First-principles data

r2SCAN with half a core hole gives an O atom (neighbours Zn at 1.89 Å (which has 4 O), In at 2.04 Å (6 O), In at 2.04 Å (5 O)) in InGaZnO₄ quenched into the amorphous state at 3 K ps⁻¹ (defect-free, quenched sample 1, 1 eV broadening, energy scale calibrated to ZnO's measured peak) (remark: not checked against measurements; a learned potential made the glass) an absolute height of the 1st of 3 peaks in the oxygen K-edge absorption spectrum of 0.88 Mb, a peak absorption cross section at the oxygen K edge (2nd peak out of 3) of 1.00 Mb and an oxygen K-edge X-ray absorption cross section at peak 3 of 3 of 0.96 Mb.